DFT results

TiRuO4 (P21/c), (001) surface, 7.3 Å film
functional: LDA
N(E) within ~0.2 eV of EF: 0.551 states/eV per atom